Formula & Symmetry & System & Functional & Remark & Anisotropic component (A∥ − A_iso)/2 of the ⁹¹Zr hyperfine tensor [MHz] \\
\hline
monoclinic ZrO2 & P21/c & Sc on Zr's site, charge 0, spin 1/2, about C1 symmetry, nucleus: Zr with 7 O at 2.04 to 2.24 Å, 2.17 Å from the atom with the most spin & PBEsol on HSE06 geometries & a lower, rearranged state exists; the isotropic part lacks core polarization & 0.33 \\